Calculated properties

DFT (r2SCAN) predicts that Ag3Mg2S6Sn (C2/m) has a formation energy of -0.68 eV per atom.

DFT (r2SCAN) gives DyF7Pt (P21/c) a formation energy of -2.87 eV per atom.

DFT (r2SCAN) gives B6Fe8La3 (Fmmm) a formation energy of -0.15 eV per atom.

DFT (r2SCAN) predicts that CdPdRh2O6 (Cmmm) has a formation energy of -0.95 eV per atom.